DFT results

[MACE-MPA-0 (machine-learned potential)] monoclinic ordered CoGe0.5Si0.5 (P21), (001) slab, 17.8 Å film: surface energy = 1.7 J/m²
[LDA] tetragonal ordered Sn0.5Ge0.5Sb (I-42d), (110) slab, 5.7 Å film: surface energy = 0.4 J/m²